Calculated properties

With RPBE//rev-vdW-DF2, we obtain for N2* on Mo(110) at an EtCp precoverage of 2.3 nm⁻² (in-plane cell area 1.75 nm²) (remark: the same calculation in rev-vdW-DF2 missed its lab check on clean surfaces) a ΔE_ads (negative for stable adsorption) of -0.23 eV.

With PBEsol, we obtain for antipolar orthorhombic (Pbca) Hf0.5Zr0.5O2 with uncompensated vacancies on 3.12% of the O sites (clamped to the polar phase's (111) plane at 0% biaxial strain, in its own lowest orientation, one quasi-random Hf16Zr16O62 cell) (remark: not checked against measurements) a shortest pseudocubic lattice parameter of 5.020 Å, a pseudocubic lattice parameter b_pc, with a_pc ≤ b_pc ≤ c_pc of 5.038 Å and a longest edge of the pseudocubic cell of 5.234 Å.

With HSE06-D3(BJ)//r2SCAN+rVV10, we obtain for the reaction N-H* + AlH3(NMe3) → N-AlH2(NMe3)* + H2 (first ligand exchange) on AlN(10-10) slab whose top Al atoms each carry one NH2 and whose top N atoms each carry one H (in-plane supercell area of 0.93 nm²) (remark: not checked against measurements) an adsorption energy prior to reaction (negative values indicate binding) of -1.11 eV and a reaction energy ΔE at the best site sampled, with reactants and products at infinite separation of -1.81 eV.

Calculations on an In atom (bonded to 6 O; 3.46 Å from the defect) at interstitial H (charge -1; as H on metal; nearest metals In at 1.7 Å, In at 2.5 Å, In at 3.1 Å, In at 3.3 Å and In at 3.4 Å) in amorphous In-Zn-O with In:Zn = 5:1 with LAK on r2SCAN geometries (remark: such values missed their lab check, which had only other elements; a learned potential made the glass; usually not the lowest form at this charge; includes a lasting rearrangement of the glass) yield a ¹¹⁵In nuclear quadrupole coupling constant (C_Q) of 257 MHz.

With r2SCAN+rVV10//rev-vdW-DF2, we obtain for the reaction SiH2* → SiH* + H* on Si/Ti-terminated Ti5Si3(0001) (remark: the same calculation in rev-vdW-DF2 missed its lab check; run without spin, with rev-vdW-DF2's change with spin added; the program warned about an electronic state; the barrier may be too low, as DFT didn't follow the whole path) a transition-state energy relative to the adsorbed reactant of 0.35 eV.

With ωB97M-V/SMD//B3LYP-D4 with no outer waters, we obtain for [Hg(NO3)2(H2O)4] in water (distorted octahedral, singlet, ligand bound by 2 O; ligand, in any protonation state: nitrate) a ligand O–Hg Wiberg bond order of 0.10, a lowest Wiberg index between mercury and an aqua ligand of 0.12 and a maximum Hg–OH₂ Wiberg bond index of 0.14.

Calculations on Ir in place of one Ni atom 3.8 Å below the Si-terminated NiSi2(111) surface with RPBE on rescaled rev-vdW-DF2 geometries (remark: the same calculation in rev-vdW-DF2 missed its lab check on pure metals) yield a formation energy of substitutional Ir on the Ni site, referenced to solid Ir and ferromagnetic solid Ni of -0.73 eV.

With harmonic transition-state theory on r2SCAN+rVV10//rev-vdW-DF2, we obtain for the reaction Ti(HI)(NH)I3* → Ti(NH)I3* + HI* on N/Ti-terminated TiN(100) (remark: the same calculation in rev-vdW-DF2 missed its lab check on barriers) a base-10 logarithm of the forward reaction rate constant in s⁻¹ at 200 °C of 12.3, a base-10 logarithm of the forward reaction rate constant in s⁻¹ at 300 °C of 12.4 and a base-10 logarithm of the forward reaction rate constant in s⁻¹ at 400 °C of 12.5.

Calculations on the H_i-Te_As complex in GaAs (charge 0, C3v symmetry, local vibrational mode: the 2nd highest of 2, a bend or wag of H across its bond to Ga, 2-fold degenerate) with r2SCAN yield a mode kinetic energy fraction on the defect H of 0.99.

With rev-vdW-DF2, we obtain for the reaction BH3* + F* → BH2* + HF* on Ir(211) precovered with 12.8 F per nm² (1.09 nm² cell) (remark: this method missed its lab check on clean surfaces' barriers; a bond is so stretched that an adsorbate may be little more than its pieces; the layer rearranges into a higher form than its reference, and a lower one may exist; an adsorbed state may be short-lived) a reverse activation barrier from the separately adsorbed products of 1.79 eV.

Calculations on gaseous RuMe(CO)2 (name: dicarbonyl(methyl)ruthenium) with binary-encounter-Bethe (BEB) theory on Hartree-Fock orbitals with an ωB97M-V threshold (remark: not checked against measurements) yield a total ionisation cross section σ_ion for 10 eV electrons of 0.104 Å².

Calculations on an added N atom (bonded to 2 In at 2.04 to 2.08 Å and 2 Hf at 2.06 to 2.18 Å; 0.1 Å into the amorphous In2O3 from the interface) at an O vacancy with 2 N in place of 2 O beside it (charge +6; 0.7 Å into the amorphous In2O3 from the interface) in a stack of amorphous HfO2 on amorphous In2O3 with PBEsol ΔSCF on HSE06 geometries (remark: atoms' shifts narrowly missed their lab check; one small model of the interface; includes a wider rearrangement of the stack; an unsure alignment; atoms move off their sites; the defect has rebonded away from its first site) yield a N 1s photoelectron binding energy E_b (from the a-In2O3 valence-band top, scale anchored to one experimental line) of 394.92 eV.

Calculations on the band of the Si-O stretch of O bonded to In and Si (one mode per cell) at the reacting site before the step In-O-H* + HfCl4 → In-O-HfCl3* + HCl (earlier: InMe3 binds at O-H and loses Me as CH4, then H2O replaces the grafted group's Me with OH, releasing CH4 (twice)) on alpha-cristobalite SiO2 (101) surface carrying 4.9 × 10¹⁴ single silanols/cm² (in-plane cell area of 1.6 nm²) with r2SCAN+rVV10 yield a mean length of the bonds involved in the stretch of 1.593 Å, a longitudinal Cartesian force constant between the bonded atoms of 31.5 eV/Å² and a contribution of the assigned motion to the band of 77 %.

With r2SCAN, we obtain for a Ga atom (bonded to 4 O; 3.11 Å from the defect) at interstitial H (charge -1; as a hydroxyl; nearest metals Ga at 2.4 Å, Zn at 2.5 Å, Zn at 3.1 Å, Ga at 3.1 Å and Zn at 3.2 Å) in amorphous Ga-Zn-O with Ga:Zn = 2:1 (remark: not checked against measurements; a learned potential made the glass; it may ionize in a larger cell; metals trap two of the electrons; without the cell's charged background, about 0.2 eV higher per unit of positive charge; with the core hole its sign may differ) an initial-state chemical shift of the Ga 1s binding energy from its mean in the defect-free film of 0.14 eV and an initial-state ΔBE(Ga 1s) vs. the same atom without the defect of 0.07 eV.

Calculations on a Ge dangling bond (backed by three Ge) (charge +1; 0.3 Å into the Ge from the interface; nearest its centre are Ge at 0.0 Å, O at 1.8 Å and Ge at 2.5 Å) in a stack of Al2O3 on (001)-oriented Ge with PBEsol on HSE06 geometries (remark: atoms' shifts narrowly missed their lab check; one small model of the interface; includes a wider rearrangement of the stack) yield an initial-state Ge 2p binding energy shift due to the defect, for a single atom 4.0 Å from the defect centre of 0.28 eV, a change in Ge 2p binding energy on introducing the defect (initial-state model, single atom, lower in value of 2 kinds of site 4.1 Å from the defect centre) of 0.30 eV, an initial-state Ge 2p core-level shift (CLS) in binding energy due to the defect for a single atom at 4.1 Å from its centre (higher in value of 2 inequivalent sites there) of 0.40 eV and an initial-state O 1s binding energy shift due to the defect, for a single atom 4.1 Å from the defect centre of -0.33 eV.

Calculations on the surface reaction CF2CCHC(CF2)O* → CFCCHC(CF2)O* + F* over θ-CuAl2(101) (Al/Cu termination) with RPBE//rev-vdW-DF2 (remark: not checked against measurements; the surface itself rearranges) yield a ΔE_rxn (species adsorbed separately) of -1.15 eV.

With rev-vdW-DF2, we obtain for the band of the O-H stretch of hydrogen-bonded OH bonded to two Hf (the highest in wavenumber of 3 such; one mode per cell) at the reacting site after the step O-H* + TiCl4 → O-TiCl3* + HCl on hydroxylated monoclinic HfO2(-111), with 2.3 terminal OH and 2.3 bridging OH per nm² (1.3 nm² cell) (remark: such values missed their lab check in r2SCAN+rVV10; the product may have lower forms) a harm. freq. of 3429 cm⁻¹.

With G0W0@ωB97X-D3(BJ)//ωB97X-D3(BJ), we obtain for gaseous SiH2(SH) (name: dihydrido(sulfanyl)silicon) (remark: not checked against measurements) a binding energy of occupied level 7 counted down from the HOMO, degenerate levels counted once of 13.0 eV, a binding energy of occupied level 8 counted down from the HOMO, degenerate levels counted once of 14.6 eV, a binding energy of occupied level 9 counted down from the HOMO, degenerate levels counted once of 17.2 eV, a binding energy of occupied level 10 counted down from the HOMO, degenerate levels counted once of 17.7 eV and a binding energy of occupied level 11 counted down from the HOMO, degenerate levels counted once of 23.1 eV.

Calculations on cleavage through a sheet of Cr on Co sites in the (0001) plane of Co [P63/mmc] (4.78 Cr per nm² or 1 per 4 primitive cells of the plane, neutral cell, cut between atomic planes 1.98 Å apart, with Cr on the relaxed surface after cleaving) with PBEsol yield a Cr Bader charge of 0.59 e, a minimum Cr-Co distance of 2.437 Å, a height h_Cr above the highest host surface atom of 0.06 Å and a Cr site moment, m(Cr) of 2.29 μ_B.

Calculations on the gas-phase reaction CH2CCHCHCHCCH → CH2CCCHCHCCH + H with a collision-limit estimate on r2SCAN-D4//PBE0-D3(BJ) with Lindemann falloff (remark: not checked against measurements) yield a log10 of the upper limit to the rate constant in s⁻¹ at 300 °C in 100 Pa of N2 of -12.7.

Calculations on an O atom (neighbours Ga at 1.84 Å (which has 4 O), Zn at 1.86 Å (4 O), Zn at 1.94 Å (4 O); 2.43 Å from the defect) at an O vacancy with one H 2.1 Å away (charge -1; as H on metal; the missing O was bonded to 1 Ga and 3 Zn; the metals nearest to the vacant site are Ga at 1.7 Å, Zn at 1.8 Å, Zn at 2.0 Å, Zn at 2.6 Å and Zn at 2.7 Å) in a-InGaZnO4 obtained at a quenching rate of 270 K ps⁻¹ with LAK on r2SCAN geometries (remark: such values missed their lab check; a learned potential made the glass; it may ionize in a larger cell; metals trap two of the electrons, and in HSE06 such forms are almost never as stable as charge +1; includes a lasting rearrangement of the glass) yield an electric quadrupole coupling constant C_Q of the O-17 nucleus of 4.76 MHz and an electric field gradient asymmetry parameter of 0.48.

Calculations on the gas-phase reaction ZrF(OMe)3 → ZrF(OMe)2 + OMe with a collision-limit estimate on ωB97M(2)//PBE0-D3(BJ) (remark: not checked against measurements) yield an upper bound on log10(k∞/s⁻¹) at 200 °C of -33.0, an upper bound on log10(k∞/s⁻¹) at 300 °C of -23.8 and an upper bound on log10(k∞/s⁻¹) at 400 °C of -17.3.

With r2SCAN+rVV10, we obtain for Be-doped tetragonal (P42/nmc) HfO2 with Be on 3.12% of cation sites and compensating vacancies on 1.56% of O sites (in-plane cell vectors of the polar phase's (111) plane scaled by 0% biaxial strain, own orientation of lowest energy, one special quasi-random Hf31BeO63 cell) (remark: the tetragonal cell is distorted, and is tetragonal only on average) an in-plane film stress, averaged over the two in-plane directions (tensile > 0) of 1.3 GPa.

Calculations on the reaction in water of the OH⁻ anion with the silicon nitride model compound Si(NH2)3-NH2 to break the Si–N bond (1 M etchant, 4 more waters treated explicitly, associative channel) with DLPNO-CCSD(T)/CBS//B3LYP-D4 plus ωB97M-V/SMD solvation (remark: this method missed its lab check; ωB97M-V's Si-N barriers are far below those from measured etch rates) yield a ΔG‡ at 25 °C (maximum rise in G from the reactants or any prior minimum) of 65.3 kJ/mol and a log10 k (Eyring, per bond, k in s⁻¹, 25 °C, 1 M etchant) of 1.3.